O_i near the SiO2/4H-SiC interface on the polar c-plane faces, 0.3 Å into the 4H-SiC from interface 1, the Si face, (0001), of 4H-SiC against SiO2, bonded to 1 C + 1 Si at charge 0, bonded to 2 Si at charge -2 by TASK (remark: one site in one model; the defect moves or rebonds away from this site; its depth differs with its charge; the same calculation in HSE06 missed its lab check) -> thermodynamic charge-state transition energy (0/-2) measured from the valence band top of 4H-SiC 1.86 eV